Simulation summary

With PBEsol + Kubo-Greenwood, we obtain for randomly placed interstitial C atoms in TiSi2 (Fddd) (2.9 per 100 lattice sites, atoms at rest, averaged over directions) (remark: not checked against measurements) a residual (zero-temperature) resistivity of 54.2 μΩ-cm and a concentration-normalised residual resistivity of the defects of 19 μΩ cm per % of sites. With r²SCAN-D4//PBE0-D3(BJ), we obtain for the gas-phase reaction CH3F → CH3 + F a bond dissociation enthalpy at 298 K of 441.7 kJ mol⁻¹. With transition-state theory on r²SCAN+rVV10, we obtain for H2 adsorbed on a full inhibitor layer of diethyl sulfide (bound by Et2S → C2H5S* + C2H5*; 2.6 per nm²) on clean (110) surface of molybdenum (slab cell with a surface area of 1.54 nm²) (remark: this method missed its lab check on layers' densities and losses; the reference surface relaxed to a lower form) a log10 of the pre-exponential factor for molecular desorption in s⁻¹ at 250 °C of 11.8, a log10 of the rate constant for non-dissociative desorption in s⁻¹ at 150 °C of 12.3, a log10 of the rate constant for non-dissociative desorption in s⁻¹ at 250 °C of 12.2, a log10 of the rate constant for non-dissociative desorption in s⁻¹ at 350 °C of 12.1 and a log10 of the rate constant for non-dissociative desorption in s⁻¹ at 450 °C of 12.0. Calculations on the reaction Ru(PhEt)(chd)* → Ru(cyclo[C(CHCH3)CHCHCHCHCH])(chd)* + H* on Ru(0001) precovered with 5.0 H per nm² (1.59 nm² cell, PhEt: ethylbenzene, chd: 1,3-cyclohexadiene) with harmonic transition-state theory on rev-vdW-DF2 (remark: this method missed its lab check on clean surfaces' barriers; the search may have missed a lower arrangement of the layer; may be too fast, as any rise to the separated fragments isn't counted) yield a log10(k_f/s⁻¹) at 200 °C of 11.0, a log10(k_f/s⁻¹) at 300 °C of 11.4 and a log10(k_f/s⁻¹) at 400 °C of 11.7. Calculations on Y-Ta co-doped Pbcn Hf0.5Zr0.5O2 (12.5 cat.% Y, 12.5 cat.% Ta) (zero stress, one Hf12Zr12Y4Ta4O64 special quasirandom structure (SQS)) with r²SCAN+rVV10 yield a cell volume per cation of 36.83 Å3. With r²SCAN, we obtain for an In atom (bonded to 5 O; 3.33 Å from the defect) at interstitial H (charge +1; as a hydroxyl; nearest metals Zn at 2.5 Å, Zn at 2.5 Å, In at 2.8 Å, In at 2.9 Å and In at 3.1 Å) in amorphous oxide of In and Zn in the atomic ratio 1:1 (remark: not checked against measurements; a learned potential made the glass; without the cell's charged background, about 0.2 eV higher per unit of positive charge; with the core hole its sign may differ) an initial-state ΔBE(In 1s) vs. the In mean in the defect-free film of 0.18 eV and an initial-state ΔBE(In 1s) vs. the same atom without the defect of -0.02 eV. With r²SCAN+rVV10, we obtain for the reaction Si-C + NH3 → Si-NH2 + H-C of one molecule with one Si-C bond in non-crystalline SiCN hydrogenated to 21 at.% H (cell formula Si46N32C26H28) (for cleavage of one typical Si–C bond of length 1.91 Å, Si center bound to 2 N and 2 C, departing C bound to 4 Si, angles at C of 98°, 118° and 137° to the bond) (remark: not checked against measurements; the glass is a bond-switching model; this glass's gap and easiest reactions may be those of defects) a pre-reactive complex energy relative to the separated reactants (free molecule and empty glass) of -0.53 eV. With PBE0-D3(BJ), we obtain for the gas-phase reaction Ta(NEt)(OH)3 → Ta(NEt)(OH)2 + OH (remark: not checked against measurements) a bond dissociation enthalpy at 298 K of 510.1 kJ mol⁻¹ and a reaction entropy ΔS_r (298 K, 1 bar) of 171 J/(mol K).